DFT results

## orthorhombic TlCdHfF$_{7}$ (Cmcm)
DFT (r2SCAN) results
ΔE$_{f}$: -3.21 eV/atom